isolated ruthenium adatom on the (110) surface of copper subjected to 3% tensile biaxial strain
functional: r2SCAN+rVV10
remark: the adatom is metastable, as it's lower once it enters or rearranges the surface
distance to the nearest Cu atom (at its lowest site): 2.41 Å
height above the clean surface's outermost atom (at its lowest site): 1.17 Å
Bader charge (at its lowest site): -0.03 e
magnitude of its Hirshfeld spin moment (at its lowest site): 2.27 μB

ordered Hf₀.₅Zr₀.₅O₂ (space group Pc, #7), O–Si defect pair (Oᵢ–Si_Hf), polar orthorhombic phase, Hf and Zr in alternate (001) planes, charge -2, on the O site with 2 Hf at 2.04 to 2.13 Å and 1 Zr at 2.17 Å and the O site with 2 Zr at 2.03 to 2.16 Å and 1 Hf at 2.13 Å, atom: Si with 4 O at 1.66 to 1.70 Å, part of the defect
functional: r2SCAN ΔSCF
remark: such values missed their lab check; the frozen core may make Si's shifts 10 to 20% too large
core-level Si 2p binding-energy shift (relative to Si on Hf's site at charge 0): -0.59 eV
initial-state part of the Si 2p shift (relative to Si on Hf's site at charge 0): -0.52 eV
final-state (screening) part of the Si 2p shift (relative to Si on Hf's site at charge 0): -0.07 eV

substitutional I at a top-layer Co site of the Co/Si-terminated CoSi₂(110) surface, structural relaxation displaces iodine from the site
functional: r2SCAN+rVV10 on rescaled rev-vdW-DF2 geometries
remark: the same calculation in rev-vdW-DF2 missed its lab check on pure metals
substitution energy (I taken from gaseous HI minus ½ H2, Co returned to ferromagnetic solid Co): -0.29 eV
segregation energy (from the like site 3.8 Å deep, negative if this site is favored): -5.45 eV

Mg₄Rh₇P₆ (space group Im3̄m, #229), r2SCAN-relaxed structure
functional: HSE
mean Fermi velocity: 4.33 ×10⁵ m/s

MoSi₂ (space group I4/mmm, #139), C11b, tension ∥ [100], all other σ_ij = 0
functional: r²SCAN
transverse strain (along [010], at 1% tensile strain): -0.2 %
transverse strain (along [010], at 2.5% tensile strain): -0.6 %
transverse strain (along [010], at 5% tensile strain): -1.1 %
transverse strain (along [010], at 7.5% tensile strain): -1.6 %
transverse strain (along [010], at 10% tensile strain): -2.1 %
transverse strain (along [010], at 12.5% tensile strain): -2.6 %

Pd3In (space group Pm-3m), (001) top surface, current in that plane and perpendicular to [100], single crystal with fully diffuse surfaces
functional: r2SCAN + a Boltzmann size-effect model
remark: not checked against measurements; its bulk resistivity comes from a calculation that missed its lab check
thin-film resistivity at 295 K (5 nm thick): 21.9 μΩ cm
thin-film resistivity at 295 K (10 nm thick): 16.1 μΩ cm
thin-film resistivity at 295 K (20 nm thick): 12.9 μΩ cm

the gas-phase reaction Sn(OH)3 → Sn(OH)2 + OH
functional: a collision-limit estimate on ωB97M(2)//PBE0-D3(BJ)
remark: not checked against measurements
log10 of an upper bound on the high-pressure rate constant in s⁻¹ (200 °C): -2.8
log10 of an upper bound on the high-pressure rate constant in s⁻¹ (300 °C): 0.6
log10 of an upper bound on the high-pressure rate constant in s⁻¹ (400 °C): 2.9

amorphous InGaZnO₄ quenched at 3 K/ps, O atom (bonded to 2 In and 1 Ga; 3.22 Å from the defect) at an O vacancy (charge 0; the missing O was bonded to 2 In and 1 Zn; nearest metals Zn at 1.6 Å, In at 1.9 Å, In at 1.9 Å, Ga at 3.3 Å and Zn at 3.6 Å)
functional: r²SCAN
remark: such values missed their lab check; a learned potential made the glass
quadrupole coupling C_Q of ¹⁷O: 5.72 MHz
field-gradient asymmetry η: 0.43

hafnon (HfSiO₄), Ti interstitial (Tiᵢ), in the most stable geometry along its diffusion pathway
functional: HSE
remark: not checked against measurements
relaxation volume (charge +2, Fermi level at the valence band top): 11.6 Å³
relaxation volume (charge +2, Fermi level at the conduction band bottom): 19.5 Å³

CuAl₂ (space group I4/mcm, #140), Mo diffusion by exchange with a vacancy, on the Al sublattice, in a pair with one Al vacancy
functional: r²SCAN
remark: this method missed its lab check
activation energy of diffusion at a fixed vacancy concentration: 0.96 eV

TiCl4 adsorbed on bare α-Al2O3(1-102), coverage 0.82 per nm², intact
functional: HSE06-D3//r2SCAN+rVV10
remark: not checked against measurements
adsorption energy (negative if bound): -3.34 eV

anatase-structured TiO₂, (001) film at 50% of the full misfit strain on CaRuO₃, space group I41/amd
functional: HSE06 on r2SCAN+rVV10 geometries
remark: not checked against measurements
theoretical band gap: 3.64 eV

transfer of CO from adsorbed W(CO) to the W(110) surface, leaving a W adatom
functional: optB88-vdW//rev-vdW-DF2
remark: the same calculation in rev-vdW-DF2 missed its lab check
activation barrier from the adsorbed reactant: 0.10 eV

HfO₂ (space group Pca2₁, #29), H–N defect pair (Hᵢ–N_O), most stable geometry for each charge state
functional: HSE
remark: not checked against measurements
relaxation volume (charge -2, Fermi level at the valence band top): 6.3 Å³
relaxation volume (charge -2, Fermi level at the conduction band bottom): 3.5 Å³
slope of the formation energy with tensile biaxial strain in the (001) plane (charge -2, Fermi level at the valence band top): -68 meV/%
slope of the formation energy with tensile strain under uniaxial stress along [100] (charge -2, Fermi level at the valence band top): 36 meV/%

dissociation equilibrium [In(C₄H₅O₆)(H₂O)₅]²⁺ ⇄ H⁺ + [In(C₄H₄O₆)(H₂O)₄]⁺ + H₂O in aqueous medium, ligand, in any protonation state: L-tartrate
functional: ωB97M-V/SMD//B3LYP-D4 with 12 explicit outer waters
remark: this method missed its lab check; the method's mean absolute error on like measurements is 1.6 log units
pKa at 25 °C: 1.6
standard Gibbs energy of reaction at 25 °C: 9.4 kJ/mol

InP (space group F-43m), in compression along [111], other stresses relaxed
functional: r²SCAN
transverse strain (perpendicular to the load and to [1-10], at 23.1% compressive strain): 6.9 %
transverse strain (perpendicular to the load and to [1-10], at 24% compressive strain): 7.2 %
transverse strain (perpendicular to the load and to [1-10], at 26% compressive strain): 8.1 %

amorphous ternary oxide containing gallium and zinc in a mole ratio of 1 to 1, Ga atom (bonded to 4 O; 3.85 Å from the defect) at interstitial H (charge -1; as H on metal; nearest metals Ga at 1.6 Å, Ga at 2.2 Å, Ga at 3.0 Å, Zn at 3.1 Å and Zn at 3.3 Å)
functional: r²SCAN
remark: not checked against measurements; a learned potential made the glass; usually not the lowest form at this charge; without the cell's charged background, about 0.2 eV higher per unit of positive charge; with the core hole its sign may differ
initial-state Ga 1s binding-energy shift (relative to its element's mean in the defect-free film): -0.32 eV
initial-state Ga 1s binding-energy shift (relative to the same atom without the defect): -0.11 eV

In₂O₃ in the amorphous phase, O atom (neighbours In at 2.09 Å (which has 5 O), In at 2.12 Å (5 O), In at 2.21 Å (6 O)), sample 3, generated by quenching, no defect introduced, smeared by 1 eV, energy axis anchored to the peak position measured for ZnO
functional: r2SCAN with a full core hole
remark: such values missed their lab check; a learned potential made the glass
onset of the O K-edge absorption (where the cross-section reaches 0.25 Mb): 530.83 eV
centroid of the O K-edge absorption (over 528 to 548 eV): 537.70 eV
peak energy of the O K-edge absorption (1st of 3 peaks): 533.4 eV
peak energy of the O K-edge absorption (2nd of 3 peaks): 536.1 eV
peak energy of the O K-edge absorption (3rd of 3 peaks): 543.3 eV

the reaction CH2CHCH2* → CH2CHCH* + H* on Al/Ir-terminated IrAl(110)
functional: harmonic transition-state theory on r2SCAN+rVV10//rev-vdW-DF2
remark: the same calculation in rev-vdW-DF2 missed its lab check on barriers
log10 of the forward rate constant in s⁻¹ (200 °C): 5.1
log10 of the forward rate constant in s⁻¹ (300 °C): 6.5
log10 of the forward rate constant in s⁻¹ (400 °C): 7.5
log10 of the backward rate constant in s⁻¹ (300 °C, per site at unit coverages): 6.7

fluorinated rutile TiO2(110), with 5.2 terminal F and 5.2 bridging F per nm², band of the skeletal bend at Ti bonded to two F and four O (mixed with the symmetric Ti-F stretch of F bonded to two Ti; motion of the slab's own bonds; 3 modes per cell), 1.1 nm² cell
functional: GGA-PBEsol
remark: not checked against measurements; one of several forms of this termination; less sure, as it couples to atoms that were held; rough, from few k-points
infrared intensity (per cell, summed over both in-plane directions): 2.0 km/mol

reaction Al(EtCp)I* → Al(EtCp)* + I* on Al/Co-terminated CoAl(110)
functional: r2SCAN+rVV10//rev-vdW-DF2
remark: this method puts whole depositions too far uphill; the slab's lower magnetic state isn't used
reaction energy (each species adsorbed separately): -0.39 eV

bare Ru(0001) surface, reaction Ru(tmm)(CO)3 → C7H5O3Ru* + H* (by C-H scission; Ru(tmm)(CO)3 = tricarbonyl(trimethylenemethane)ruthenium) at a full inhibitor layer of thiophene (bound by thiophene → C4H4S*; 2.5 per nm²), simulation cell cross-section 1.57 nm²
functional: r2SCAN+rVV10
Bader charge of the reacting Ru atom at the transition state: 0.14 e
Bader charge of the reacting C atom at the transition state: -0.27 e
Bader charge of the reacting H atom at the transition state: -0.01 e

gas-phase reaction InF3(PMe3) → InF3 + PMe3
functional: CCSD(T)//PBE0-D3(BJ)
bond dissociation enthalpy at 298 K: 152.0 kJ/mol

Ir (space group Fm-3m), jump of one solute Cu atom into a neighboring Ir vacancy, 2.72 Å jump with fractional vector 0, 0.5, 0.5
functional: RPBE
remark: not checked against measurements
energy barrier: 0.77 eV

amorphous Si₂N₂O with surface coverages of 1.7 nm⁻² for NH₂, 3.4 nm⁻² for OH and 3.4 nm⁻² for NH, BCl3 adsorbed, simulation cell cross-section 1.18 nm²
functional: r2SCAN+rVV10
remark: includes a surface proton's move; one patch of a glass that a learned potential made; the slab has a lower form
shortest distance from the molecule's B to the surface's O: 1.38 Å
shortest distance from the molecule's Cl to the surface's H: 2.11 Å
elongation of the molecule's most stretched B-Cl bond on adsorption: 11 %
net Bader charge of the adsorbed molecule: 0.01 e

crystalline Si₃Ge (P-4m2) with 7.5×10²⁰ cm⁻³ of Bi impurities at 6.25% Ge-site occupancy, ordered-alloy model without spin-orbit coupling, periodic arrangement of neutral dopant atoms, undoped bulk r2SCAN cell dimensions
functional: r²SCAN
remark: the same calculation in HSE06 missed its lab check
theoretical change in the band gap on doping (between the host-like band edges): -0.171 eV

gas-phase reaction RhCp(CO)(thf) → RhCp(CO) + THF, thf: tetrahydrofuran
functional: r2SCAN-D4//PBE0-D3(BJ)
remark: not checked against measurements; the program warned about an electronic state; a ground state's spin is unsure
bond dissociation enthalpy at 298 K: 97.0 kJ/mol

bare monoclinic ZrO2(-111), ordered monolayer of the thiol C2H6S (R-SH → RS* + H*, R = ethyl, H* on a surface anion)
functional: r2SCAN+rVV10 on rev-vdW-DF2 geometries
remark: not checked against measurements; a small difference, which magnifies errors; at one density or more, protons moved, so the layer isn't quite the equation's product
reaction energy per added molecule (on going from 2.25 to 4.51 per nm², negative if favourable): -1.0 eV

the aqueous oxidation of the Si-Si bond of Si(OH)2F-SiH3 (a cluster model of silicon) by H2O2, 3 further explicit waters, etchant at 1 mol/L, multistep oxidation
functional: ωB97M-V/C-PCM//B3LYP-D4
remark: this method missed its lab check
Gibbs energy barrier at 25 °C (largest rise from the reactants or any minimum reached first): 87.7 kJ/mol
log10 of the Eyring rate per bond in s⁻¹ (25 °C, 1 mol/L of etchant): -2.6

OH-terminated amorphous SiO₂ (4.1 OH nm⁻²), etch step (*O)SiF3 + PF3(g) → *OPF2 + SiF4(g) (PF3 breaking the last Si-O back bond; once the site has reacted with 2 HF), reaction site: Si, initial bonds to F: 1.56, 1.57 and 1.57 Å, to O: 1.60 Å, bond broken: 1.60 Å, cell area: 1.45 nm²
functional: rev-vdW-DF2//r2SCAN+rVV10
remark: r2SCAN+rVV10 missed its lab check on barriers; a higher saddle may lie on the way; one patch of a glass that a learned potential made; one site of one small amorphous model; the surface is metastable, as it has a lower form
activation barrier (from the adsorbed state): 1.57 eV
transition-state energy (relative to the separated reactants): 1.28 eV
reverse barrier (from the adsorbed products): 1.12 eV
overall barrier (largest rise from any state to a later one, desorption included): 1.57 eV

amorphous phase of In-Ga-Zn-O with 1:1:2 cation stoichiometry, O atom (bonded to 2 In and 2 Zn at 1.98 to 2.21 Å), pristine, quenched model 3
functional: r2SCAN with semicore states
remark: such values missed their lab check; a learned potential made the glass
quadrupole coupling C_Q of ¹⁷O: 2.30 MHz

amorphous In-Ga-Zn oxide (In:Ga:Zn = 10:1:1), O atom (bonded to 4 In at 2.18 to 2.31 Å), defect-free, quenched sample 1
functional: r²SCAN
remark: such values missed their lab check; a learned potential made the glass
quadrupole coupling C_Q of ¹⁷O: 1.26 MHz
field-gradient asymmetry η: 0.42